| Formula | Space group | Theory | Net moment [μB/atom] |
|---|---|---|---|
| CrFePtNi | Pmm2, No. 25 | rSCAN | 0.01 |